Computed values

BEEF-vdW + harmonic transition-state theory on rescaled rev-vdW-DF2 geometries and vibrations gives diffusion of subsurface N toward the Ru(101̄0) surface (N coverage 10.1 nm⁻² (7 per cell), least strongly bound atom, lowest-energy site at depth 2.15–4.3 Å → lowest-energy subsurface site at depth ≤ 2.15 Å, others stay on the surface) (remark: not checked against measurements; the saddle leads to a state with another adatom moved) a log10 of the rate constant in s⁻¹ (200 °C) of 2.7, a log10 of the rate constant in s⁻¹ (300 °C) of 4.4 and a log10 of the rate constant in s⁻¹ (400 °C) of 5.7.